DFT results

Task: estimate the hybrid DFT (HSE06) result for a defect pair of a H interstitial defect and Ti incorporated on the Hf sublattice (H_i–Ti_Hf) in monoclinic HfO2 in P21/c (net spin 1 μB at charge 0 and 0 μB at charge -1, in a metastable form at charge 0) (remark: one charge is never the lowest (negative U); a lower electronic state was found; one vibration describes it poorly; the host also self-traps holes; such barriers missed their lab check, and real ones can be far lower).
Answer: classical h⁺ capture barrier (CCD curve crossing, q_initial = -1) 0.55 eV and Marcus barrier height for hole trapping at the defect with charge -1 0.22 eV

Task: estimate the hybrid DFT (HSE06) result for a defect pair of O incorporated on the C sublattice and N incorporated on the C sublattice (O_C–N_C) in 4H-SiC in P63mc (on the hexagonal site of C and the quasi-cubic site of C, net spin 0 μB at charge +1 and 1 μB at charge 0, in a metastable form at charge +1) (remark: one charge is never the lowest (negative U); from an extrapolated curve; such barriers missed their lab check, and real ones can be far lower).
Answer: classical electron capture barrier at charge +1 from the configuration coordinate diagram 0.16 eV and electron capture barrier from Marcus theory (initial charge state +1) 0.13 eV

Task: estimate the HISS result for a defect pair of an O vacancy defect and Ge incorporated on the Al sublattice (Vac_O–Ge_Al) in corundum (Al2O3) (net spin 0 μB at charge +1 and 1 μB at charge 0) (remark: such barriers missed their lab check, and real ones can be far lower).
Answer: classical electron capture barrier at charge +1 from the configuration coordinate diagram 0.40 eV and electron capture barrier from Marcus theory (initial charge state +1) 0.41 eV